Si7Ge2Sn5 [P1, #1], neutral Sn vacancy defect (site 1 of 5), pure-element reservoirs, 42-atom supercell
functional: GGA-PBEsol
remark: doubtful
formation energy: 1.45 eV

cotunnite-type MnF2, neutral Mn vacancy defect, 24-atom supercell, Mn-rich conditions
functional: HSE06
remark: not the ground state; doubtful: it includes the strain energy of another functional's geometry
formation energy: 5.42 eV

Ta2WRu9 [P4/mmm, #123], neutral Ta antisite on the W site, pure-element reservoirs, 48-atom supercell
functional: GAM
remark: doubtful: it includes the strain energy of another functional's geometry
formation energy: -0.57 eV

La3Ag3Zn8 [C2/m], neutral La vacancy (site 2 of 2), 28-atom cell, from the pure elements
functional: GGA-PBEsol
formation energy: 3.21 eV